bare (001)-oriented monoclinic HfO2 surface, ordered monolayer of the thiol C6H6S (R-SH → RS* + H*, R = phenyl, H* on a surface anion) by r²SCAN+rVV10 on rev-vdW-DF2 geometries (remark: not checked against measurements; a small difference, which magnifies errors; at one density or more, includes a rearrangement of the surface) → reaction energy per additional molecule as coverage goes from 2.53 to 3.79 nm⁻² (negative if favourable) -1.5 eV
Cu(111) (clean surface), ordered monolayer of the amine C8H19N (R-NH2 → RNH2*, R = octyl) by optB88-vdW on rev-vdW-DF2 geometries (remark: not checked against measurements; a small difference, which magnifies errors; at one density or more, not every molecule is bonded to the surface) → reaction energy per additional molecule as coverage goes from 4.55 to 5.21 nm⁻² (negative if favourable) -1.5 eV
OH-terminated a-WO3 (4.1 OH/nm²) as a model for tungsten native oxide, inhibitor layer of butylphosphonic acid (bound by BuPO3H2 + OH* → PC4H10O3* + H2O), 1.46 nm² cell by ωB97M-V//r²SCAN+rVV10 (remark: r2SCAN+rVV10 missed its lab check on layers' densities and losses; one patch of a glass that a learned potential made) → reaction energy per added molecule from 0 to 0.7 per nm² -1.20 eV
clean anatase TiO2(101) surface, ordered monolayer of the thiol C11H24S (R-SH → RS* + H*, R = undecyl, H* on a surface anion) by r²SCAN+rVV10 on rev-vdW-DF2 geometries (remark: not checked against measurements; a small difference, which magnifies errors; at one density or more, protons moved, so the layer isn't quite the equation's product) → reaction energy per additional molecule as coverage goes from 2.58 to 3.45 nm⁻² (negative if favourable) -1.4 eV, reaction energy per additional molecule as coverage goes from 3.45 to 5.17 nm⁻² (negative if favourable) -1.9 eV